We ran PET-OMat-S (machine-learned potential) on a (110) slab of MnP-type vanadium(II) sulfide (4.1 Å thick layer) and found that its surface energy is 1.0 J/m².
When selenium incorporated on the oxygen sublattice (site 1 of 4) in Sr₂GeO₄ (strontium orthogermanate) (space group P2₁/c) (sublattice concentration 1/16) is calculated with PBEsol, the substitution energy is 3.4 eV.